ωB97M-V//ωB97X-D3(BJ) predicts that the gas-phase oxidative-addition pathway from Mo(CH₂CHCHCH₂)₂ + Si₂H₆ to Mo(CH₂CHCHCH₂)₂(SiH₃)₂ (remark: this method missed its lab check on transition metals' reaction enthalpies; a species has a lower, rearranged form; the bond is only partly broken in the product) has a H(products) − H(reactants) at 298 K of -157.2 kJ/mol, a Gibbs free energy change for the reaction at 100 °C and 1 bar of -79.1 kJ/mol, a Gibbs free energy change for the reaction at 200 °C and 1 bar of -57.8 kJ/mol, a Gibbs free energy change for the reaction at 300 °C and 1 bar of -36.5 kJ/mol and a Gibbs free energy change for the reaction at 400 °C and 1 bar of -15.3 kJ/mol.
HSE06 hybrid DFT predicts that the P-vacancy pair (P_Si–V_Si) in alpha-quartz SiO₂ [P3₂21, trigonal] (N↑ − N↓ equivalent to 1 μB at q = -2 and 0 μB at q = -3, higher-lying local minimum at q = -2) (remark: one charge is never the lowest (negative U); an unsure charge correction; such values missed their lab check) has an emission linewidth at 0 K for electron capture by the -2 charge state of 0.62 eV and a PL FWHM (0 K, hole capture, initial charge -3) of 0.53 eV.
r2SCAN+rVV10 gives the band of the bend of NH bonded to C and two W (mixed with the bend of CH bonded to two C and W; the higher in wavenumber of 2 such; 2 modes per cell) at the reacting site after the step aniline → NHPh* + H* (aniline dissociates at a bond to H) on bare W(110) surface (1.1 nm² surface cell) (remark: such values missed their lab check in r2SCAN+rVV10; the product may have lower forms) a min. harmonic freq. in the band of 1200 cm-1 and an ω_harm (highest mode of the band) of 1223 cm-1.
B3LYP-D4/C-PCM with 12 explicit outer waters gives aqueous [PbBr(H2O)4]⁺ (roughly square pyramidal, singlet) an average lead–bromine bond length of 2.922 Å, a mean Pb–O(water) bond distance of 2.658 Å, a total number of HBs donated to the outer solvating waters of 8 and a count of accepted hydrogen bonds from outer-sphere water of 5.